First-principles data

At the HISS level, a C dangling bond back-bonded to three Si atoms near the SiO2/4H-SiC(1-100) interface (1.4 Å deep in the 4H-SiC, measured from interface 2) (remark: one site in one model; one charge is only metastable; the same calculation in HSE06 failed its lab check) shows a transition level above valence band of 4H-SiC (+1/0) of -0.13 eV.